Nb₂CN [Cmmm] by DFT (PBEsol) => average volume per atom 11 Å^3/atom
AlB₂N₃ [Cm], +1% uniaxial strain along [001] by HSE06@PBE => calculated direct band gap 4.712 eV